DFT results

| Compound | Case | Functional | Remark | Result |
|---|---|---|---|---|
| gas-phase dissociation Ru(EtCp)Et(CO) → RuEt(CO) + EtCp | - | B2GP-PLYP-D3(BJ)//ωB97X-D3(BJ) | not checked against measurements | bond dissociation energy at 0 K 4.46 eV |
| Mo(321) with adsorbed Al(CH3)3Cl | - | r2SCAN+rVV10//rev-vdW-DF2 | the same calculation in rev-vdW-DF2 missed its lab check; some starts fell apart, so it may be short-lived | formation energy referenced to solid Al and gas-phase CH4, HCl and H2 -1.83 eV |
| isolated Nb⁰–Ta⁰ atom pair | lowest unrestricted SCF solution located | scalar-relativistic ωB97M-V | unlike r2SCAN's | net unpaired electron count at an internuclear distance of 1.6 Å 0.00; net unpaired electron count at an internuclear distance of 2 Å 2 |
| [Cu(H3SiO4)2(H2O)4] in water | octahedral, doublet, ligand bound by 2 O, protonated at O ×6; ligand, in any protonation state: silicate | ωB97M-V/SMD//B3LYP-D4 with no outer waters | - | Cu charge in Knizia's intrinsic atomic orbital scheme 1.43 e; average IAO charge per H3SiO4 ligand -0.80 e; mean net charge per inner-sphere water molecule in the intrinsic atomic orbital basis 0.04 e; maximum hydrogen IAO charge 0.429 e; Cu atomic spin density 0.78 |
| diamond cubic silicon | Fe–In defect pair (Fe_i–In_Si), defect charge 0, electron spin 3/2, point symmetry close to C_2v | DD-PBE0 on HSE06 geometries | - | total spin population on the Fe atoms 2.48 electrons; total spin population on the In atoms 0.07 electrons; total spin population on the Si atoms 0.45 electrons |
| gaseous GaH(NEtMe) | name: (ethylmethylamido)hydridogallium | ωB97X-D3(BJ) | - | stockholder (Hirshfeld) charge on Ga 0.28 e; Hirshfeld charge on the terminal H atom bonded to the central Ga -0.12 e; Hirshfeld group charge of the methylethylamido (NMeEt) ligand -0.15 e; unpaired spin population on gallium from Hirshfeld analysis 0.74; spin population (Hirshfeld) of the terminal hydrogen attached to the central gallium 0.14; ethylmethylamido Hirshfeld spin population 0.12 |
| gaseous TaCl4(OH) | name: tetrachloro(hydroxo)tantalum | binary-encounter-Bethe (BEB) theory on Hartree-Fock orbitals with an ωB97M-V threshold | not checked against measurements; Hartree-Fock's electronic state may differ from DFT's | total electron-impact ionization cross section at 100 eV 16.4 Å²; total electron-impact ionization cross section at 200 eV 13.1 Å²; total electron-impact ionization cross section at 500 eV 7.69 Å²; total electron-impact ionization cross section at 1000 eV 4.67 Å² |
| SiCl2CH3* → SiClCH3* + Cl* on W(110) | - | harmonic transition-state theory on rev-vdW-DF2 | this method missed its lab check on barriers; further bonds break past the saddle | decadic logarithm of the forward rate coefficient in s⁻¹ at 200 °C 12.5; decadic logarithm of the forward rate coefficient in s⁻¹ at 300 °C 12.5; decadic logarithm of the forward rate coefficient in s⁻¹ at 400 °C 12.6; log10 of the reverse rate constant in s⁻¹ at 300 °C, per site at unit coverages 8.8 |